SrF₂(110) on InGaP₂(100) [zincblende (110)] by r2SCAN+rVV10 -> work of separation 0.753 J/m², shortest distance across 2.28 Å, interface dipole -2.19 eV